{"compound": "Si vacancy near the SiO2/4H-SiC interface on the polar faces (model 3)", "system": "interface 1 between SiO2 and the Si face, (0001), of 4H-SiC, site 0.6 Å into the 4H-SiC, bonded to 3 C and 1 O", "method": "hybrid DFT (HSE06)", "remark": "one site in one model; includes a wider rearrangement of the stack; this method missed its lab check", "transition level above valence band of 4H-SiC (-2/-3) [eV]": 2.97, "transition level below conduction band of 4H-SiC (-2/-3) [eV]": 0.16, "transition level above valence band of amorphous SiO2 (-2/-3) [eV]": 5.49, "transition level below conduction band of amorphous SiO2 (-2/-3) [eV]": 1.98}